Computed values

* amorphous gallium zinc oxide with an atomic Ga:Zn ratio of 1:1, O atom (neighbours Ga at 1.88 Å (which has 4 O), Ga at 1.89 Å (4 O), Zn at 1.92 Å (4 O)), defect-free, melt-quenched sample 6, broadened by 1 eV, energy scale aligned to the experimental peak of ZnO: LAK with a full core hole on r²SCAN geometries (remark: not checked against measurements; a learned potential made the glass) X-ray absorption cross-section σ at O K-edge peak 1 of 3 1.15 Mb, maximum cross-section σ_max of O K-edge absorption peak 2 of 3 0.97 Mb, O K-edge NEXAFS cross section at the 3rd of 3 maxima 0.59 Mb